Calculated properties

Crystal, Symmetry, System, Theory, Minimum optical phonon frequency ω_min at the Γ point (imaginary modes negative) [cm⁻¹]
InAlAsSb, Pmm2, -, SevenNet-0+D3(BJ) (machine-learned potential), 69.44
tetragonal GaAlAs2 (gallium aluminum arsenide), "P-4m2, no. 115", "-4.5% biaxial strain in the (001) plane, other dimensions held", GGA-PBEsol, 58.54
trigonal Te, P3121, -, DFT-LDA, 79.70
orthorhombic Mg-Ag compound MgAg2, "Immm, no. 71", -0.75% uniaxial strain along [001], r²SCAN, 105.1
Cd4SSeTe2, Pm, -, GGA-PBEsol, 24.06
monoclinic W3S5Se, "Cm, no. 8", +2% biaxial strain in the (001) plane, PBE+D3(BJ), 124.9
tetragonal TiNbC2 (titanium niobium carbide), "P4/mmm, no. 123", at 1.5 GPa, GGA-PBE, 257.9
PbCaZrSnO6, F-43m, -, MACE-MPA-0 (machine-learned potential), -203.6